Simulation summary

| Formula | Theory | Remark | Adsorption energy at the step's foot, from the free atom (negative if bound) [eV] |
|---|---|---|---|
| isolated Pt adatom at the A-type step (square microfacet) of Au(111) | RPBE | the same calculation in r2SCAN+rVV10 missed its lab check on metal adatoms | -4.005 |
| isolated Sn adatom at the A-type step (square microfacet) of Ir(111) | GGA-PBEsol | the same calculation in r2SCAN+rVV10 missed its lab check on metal adatoms | -6.182 |
| single In adatom at a close-packed step on vicinal Rh(100) | RPBE | the same calculation in r2SCAN+rVV10 missed its lab check on metal adatoms | -3.629 |